DFT results

HISS predicts that Se replacing a dangling-bond N atom whose back-bonds go to two Si and one Ga, near an interface of Si3N4 on polar GaN (1.4 Å deep in a-Si3N4 on Ga-face GaN (0001), interface 1) (remark: one site in one model; shallow levels aren't counted) has a q (E_VBM ≤ E_F ≤ E_CBM, GaN) of 0.00 e.

DFT (r2SCAN) gives an O vacancy near the interface of Al2SiO5 on GaN(0001) (4.8 Å into the amorphous Al2SiO5 from interface 2, the N face, (000-1), of GaN against Al2SiO5, at a site bonded to 3 Al) (remark: one site in one model; shallow levels aren't counted; includes a wider rearrangement of the stack; a lower structure may be missing) a q (E_VBM ≤ E_F ≤ E_CBM, GaN) of 2 e.

hybrid DFT (HSE06) gives a dangling bond on a Ga atom bonded to three N, with H added, near the interface of SiO2 on GaN(1-100) (located in GaN, interface 2 at a distance of 0.7 Å) (remark: one site in one model; shallow levels aren't counted; a lower structure may be missing; a form with H as a separate proton is probably lower) a q (E_VBM ≤ E_F ≤ E_CBM, GaN) of 0.00 e.

DFT (r2SCAN) gives a Ga dangling bond (backed by three N) with added SH near the interface of HfO2 on GaN(0001) (depth 0.7 Å in the GaN, Ga-polar (0001) face against HfO2, interface 1) (remark: one site in one model; shallow levels aren't counted; a lower structure may be missing; the passivant also bonds to other atoms; its depth differs with its charge) a q (E_VBM ≤ E_F ≤ E_CBM, GaN) of 0.00 e.

TASK gives Mg_Ga near the pseudomorphic Al0.25Ga0.75N/GaN(0001) heterointerface (depth 3.7 Å in the GaN, Ga-polar (0001) face against Al0.25Ga0.75N, interface 1) (remark: one site in one model; shallow levels aren't counted) a q (E_VBM ≤ E_F ≤ E_CBM, GaN) of -1 e.

DFT (r2SCAN) predicts that an N vacancy near the interface of pseudomorphic Al0.5Ga0.5N on GaN(0001) (6.1 Å into the GaN from interface 2, the N face, (000-1), of GaN against Al0.5Ga0.5N, at a site bonded to 4 Ga) (remark: one site in one model; shallow levels aren't counted) has a q (E_VBM ≤ E_F ≤ E_CBM, GaN) of 1 e.